* cubic yttrium oxide, sodium-for-yttrium substitution (NaY) (site 1 of 2), 1 out of 16: SOGGA substitution energy E_sub 9.20 eV
* ZnIrMg₆ (I4/mmm, #139), cadmium-for-zinc substitution (CdZn), 1 out of 9: optB86b-vdW (remark: doubtful: it includes the strain energy of another functional's geometry) substitution energy E_sub 0.14 eV
* PdTa₂S₆ (C2/m, #12), iridium-for-tantalum substitution (IrTa), 1 out of 6: rev-vdW-DF2 (remark: doubtful: it includes the strain energy of another functional's geometry) substitution energy E_sub 3.65 eV
* Cd₅MgTe₆ (P4̄m2, #115), antimony-for-tellurium substitution (SbTe) (site 1 of 3), 1 out of 12: DFT (PBEsol) substitution energy E_sub 1.55 eV
* Pt₂MoSi₃ (Pmc2₁, #26), tin-for-silicon substitution (SnSi) (next to 1 Mo, 5 Pt and 2 Si), 1 out of 12: hybrid DFT (HSE06) substitution energy E_sub 1.09 eV
* Ag₅Au₅Ba₂ (Pmmm, #47), cesium-for-barium substitution (CsBa) (next to 12 Ag and 6 Au), 1 out of 4: DFT (PBEsol) substitution energy E_sub 1.85 eV
* Al₇ZnBa₂ (P4̄m2, #115), strontium-for-barium substitution (SrBa), 1 out of 8: r2SCAN+D3(BJ)+SOC substitution energy E_sub 0.04 eV
* AlPt₂ (Pnma, #62), tin-for-aluminum substitution (SnAl), 1 out of 8: hybrid DFT (HSE06) substitution energy E_sub 1.70 eV
* Ta2Fe3Ga (P63/mmc), Al substituting for Ga, 1 in 6: MACE-MPA-0 (machine-learned potential) substitution energy E_sub -0.32 eV
* BiGaIn₆ (P4/mmm, #123), magnesium-for-indium substitution (MgIn) (next to 4 Ga and 8 In), 1 out of 24: hybrid DFT (HSE06) (remark: doubtful: it includes the strain energy of another functional's geometry) substitution energy E_sub -0.22 eV
* monoclinic ferric arsenate, nickel-for-iron substitution (NiFe), 1 out of 8: DFT (r2SCAN) (remark: not the ground state) substitution energy E_sub 2.47 eV
* AgAuGa2Se4 (I-4), Mg substituting for Ag, 1 in 5: DFT (r2SCAN) substitution energy E_sub -1.21 eV
* Al₅NbTi₂ (I4/mmm, #139), indium-for-aluminum substitution (InAl) (next to 8 Al and 4 Nb), 1 out of 25: hybrid DFT (HSE06) (remark: doubtful: it includes the strain energy of another functional's geometry) substitution energy E_sub 0.90 eV
* Pt3Al (I4/mcm), Sb substituting for Pt (site 1 of 2), 1 in 24: DFT (r2SCAN) substitution energy E_sub 0.57 eV
* PtCu3 (Pm-3m), Re substituting for Pt, 1 in 8: DFT (PBEsol) substitution energy E_sub 2.60 eV
* SnBe₂GeAs₄ (I4̄, #82), silicon-for-germanium substitution (SiGe), 1 out of 4: hybrid DFT (HSE06) substitution energy E_sub -0.15 eV
* Ru2Al3 (I4/mmm), Ag substituting for Al (next to 6 Al and 8 Ru), 1 in 15: r2SCAN+SOC substitution energy E_sub 3.13 eV
* ScPt2Ag (I4/mmm), Cu substituting for Ag, 1 in 8: SG4 substitution energy E_sub -0.19 eV
* Zn₆Pt₄La (P6̄m2, #187), silver-for-zinc substitution (AgZn) (11-fold site), 1 out of 18: DFT (r2SCAN) substitution energy E_sub 0.95 eV
* Pt2Ge (P31m), Co substituting for Ge (site 1 of 2), 1 in 9: DFT (r2SCAN) (remark: doubtful) substitution energy E_sub 1.75 eV
* In₃Sr₉O₂ (P3̄, #147), gallium-for-indium substitution (GaIn) (site 1 of 2), 1 out of 9: WC (remark: doubtful: it includes the strain energy of another functional's geometry) substitution energy E_sub 0.42 eV
* SnNiCuAg (Ama2, #40), gold-for-copper substitution (AuCu), 1 out of 8: hybrid DFT (HSE06) substitution energy E_sub 0.11 eV
* InZnTi₄N₂ (P6̄m2, #187), boron-for-nitrogen substitution (BN), 1 out of 8: DFT (PBEsol) substitution energy E_sub 2.96 eV
* Ga₄NP₂As (P4̄m2, #115), sulfur-for-phosphorus substitution (SP), 1 out of 8: DFT (LDA) (remark: doubtful: it includes the strain energy of another functional's geometry) substitution energy E_sub -0.22 eV